DFT results

orthorhombic IrCuAl2 [Cmme] was studied in DFT-r2SCAN, where its longest Al–X distance (X = first-shell neighbor) equals 3.105 Å.
TiAl2 [Cmmm] was studied in DFT-r2SCAN, where its longest Al–X distance (X = first-shell neighbor) equals 2.884 Å.
Within DFT-HSE06, monoclinic In3AlGaP2As3 [Pm] (ε_[001] = -1.6%, uniaxial) is found to have a longest Al–X distance (X = first-shell neighbor) of 2.505 Å and an average transverse strain of 0.414 %.
Within DFT-PBEsol, V2Al5Fe [Cmmm] (at 10 GPa) is found to have a longest Al–X distance (X = first-shell neighbor) of 2.698 Å and a relative volume change of -6.624 %.